First-principles data

With r2SCAN+rVV10, we obtain for TeSe2 in R-3m a calculated energy band gap of an isolated layer of 0.67 eV, a calculated monolayer direct band gap of 1.22 eV and a calculated SOC-included band gap E_g of the monolayer of 0.54 eV.
Calculations on MnNiTe4 in P2/m with r2SCAN+rVV10 yield a calculated energy band gap of an isolated layer of 0.00 eV.